Calculated properties

crystal & symmetry & theory & result \\
\hline
lithium aluminum rhodium oxide (Li2AlRhO4) & C2/m, no. 12 & r2SCAN + spin-orbit coupling & energy separation of the spin-split valence bands 0.00 meV; valence-band linear Rashba/Dresselhaus spin-splitting coefficient 0.00 eV Å; CB spin splitting 0.00 meV; linear spin-splitting coefficient of the conduction band 0.00 eV Å \\
barium copper americium oxide (Ba2CuAmO6) & I4/m, no. 87 & r2SCAN+U & magnetic moment per atom 0.00 μB per atom \\
HfFeZn11 intermetallic & C2/m, no. 12 & r2SCAN & maximum spin moment within an atomic sphere 2.52 μB \\
Ca2Ga3Al5 intermetallic & P-4m2, no. 115 & r2SCAN & zz component of the Ca electric-field-gradient tensor in its principal axis system 0.84 ×10²¹ V/m²; EFG asymmetry parameter η at the Ca site 0.30; absolute value of the nuclear quadrupole coupling constant of calcium 0.831 MHz; frequency of the uppermost Ca NQR line 0.176 MHz \\
hafnium palladium gallium antimonide (Hf2Pd2GaSb) & I-42d, no. 122 & r2SCAN + spin-orbit coupling & energy separation of the spin-split valence bands 46 meV; CB spin splitting 0.00 meV \\
BiOF & Pbcm, no. 57 & r2SCAN & energy spacing of the two uppermost valence bands 0.28 eV \\
Fe3Sb(PO4)4 & Pm, no. 6 & r2SCAN+U & average Bader charge of Fe 1.88 e; average Bader charge of Sb 2.55 e; average Bader charge of P 3.87 e; average Bader charge of O -1.48 e \\
Al3BN4 & Cm, no. 8 & r2SCAN & average Bader charge of Al 2.49 e; average Bader charge of B 2.13 e; average Bader charge of N -2.40 e \\